First-principles data

At the PBEsol level, the (010) facet of VNi2Ge (space group P21/m, No. 11) (thickness t = 5.7 Å) shows a DOS within ~0.2 eV of E_F of 1.078 states/eV per atom.
At the r2SCAN level, a neutral antimony interstitial (Sb_i) in HfZr3Sb2As2 (space group P3m1, No. 156) (pure-element reservoirs, 32-atom supercell) shows a defect formation energy of 4.5 eV.